{"compound": "Cr2O3 (01-12) surface, no adsorbates", "system": "top Cr atom (originally bonded to 5 O) carrying 3 hfac (the surface has 3 H on its O atoms), surface area of 1.32 nm² per cell", "method": "r2SCAN+rVV10", "remark": "a state may be metastable; crowded by its periodic images", "Bader partial charge on the chromium atom [e]": 1.92, "Σq_Bader over the ligands [e]": -2.38, "Δz(Cr), outward positive [angstrom]": 1.30, "smallest bond length linking the chromium atom to the surface [angstrom]": 1.95, "number of surface bonds retained by the Cr atom": 3}